Calculated properties

* vacancy-ordered double perovskite cesium hexachlorotungstate(IV) [No. 225]: r2SCAN+U+rVV10 shifted to the HSE06 gap direct absorption at 589 nm 0.00 per μm, efficiency of an ideal solar cell 0.5 μm thick by direct absorption 9.4 %
* monoclinic C6H14Cl2N2O2Pt [No. 7]: r2SCAN + SOC valence spin splitting 10 meV, conduction spin splitting 14 meV, conduction spin splitting coefficient α 0.13 eV Å
* rhombohedral Na4CeNp3S8 [No. 166]: r2SCAN other spins edge below the valence band top 2.34 eV, other spins edge above the conduction band bottom 0.52 eV
* monoclinic RhZrTe2 [No. 14]: r2SCAN+rVV10 formation energy -0.80 eV/atom
* rhombohedral Rb2NiRh3F12 [No. 166]: r2SCAN+U magnetisation 0.042 T, spin polarisation at Fermi level -100 %
* PtCu5 [C2/m]: r2SCAN electrons per atom (filled shells, Pt 5d) 9.3, band centre from the Fermi level (filled shells, Pt 5d) -3.36 eV, electrons per atom (filled shells, Cu 3d) 9.8, band centre from the Fermi level (filled shells, Cu 3d) -2.78 eV
* monoclinic K2ScNpS4 [No. 10]: r2SCAN+rVV10 mean Bader charge (K) 0.80 e, mean Bader charge (Sc) 1.89 e, mean Bader charge (Np) 1.87 e, mean Bader charge (S) -1.34 e
* BaZn2AlSn [I4mm]: r2SCAN states at Fermi level with spin-orbit coupling 0.34 per eV per atom
* Tl2MgSnSe4 [I-42m]: r2SCAN+rVV10 formation energy -0.73 eV/atom
* triclinic arsenic triselenide [No. 2]: r2SCAN+rVV10 shifted to the HSE06 gap computed onset above band gap 0.38 eV, onset of direct absorption at 10 per μm 2.64 eV, direct absorption at 589 nm 0.00 per μm, efficiency of an ideal solar cell 0.5 μm thick by direct absorption 13.7 %
* La2Pd4GeSb3 [P-4m2]: r2SCAN electrons per atom (filled shells, Ge 4s) 1.6, band centre from the Fermi level (filled shells, Ge 4s) -8.28 eV, electrons per atom (filled shells, Ge 4p) 2.7, band centre from the Fermi level (filled shells, Ge 4p) -3.20 eV, electrons per atom (filled shells, Sb 5s) 1.5, band centre from the Fermi level (filled shells, Sb 5s) -9.99 eV
* LaPd2 [P6/mmm]: r2SCAN plasma frequency 4.10 eV, rms Fermi velocity 5.25 ×10⁵ m/s, resistivity times mean free path 16.4 ×10⁻¹⁶ Ω m², lowest plasma frequency 3.44 eV, highest plasma frequency 4.39 eV, resistivity times mean free path along best axis 13.4 ×10⁻¹⁶ Ω m²
* rhombohedral Li3Y3USe8 [No. 166]: r2SCAN+rVV10 largest spin moment within a sphere 1.98 μB, mean spin splitting in the top 1 eV of filled states 0.021 eV, mean spin splitting in the bottom 1 eV of empty states 0.015 eV, best other order less best altermagnet -1.0 meV per magnetic atom
* Y3Bi2Te [Immm]: r2SCAN+rVV10 mean Bader charge (Y) 1.69 e, mean Bader charge (Bi) -1.78 e, mean Bader charge (Te) -1.52 e
* benitoite-type KCdP3O9: r2SCAN mean Bader charge (K) 0.90 e, mean Bader charge (Cd) 1.50 e, mean Bader charge (P) 3.88 e, mean Bader charge (O) -1.56 e
* tetragonal Mg2Ga4Ge [No. 139]: r2SCAN mean Bader charge (Mg) 1.58 e, mean Bader charge (Ga) -0.56 e, mean Bader charge (Ge) -0.94 e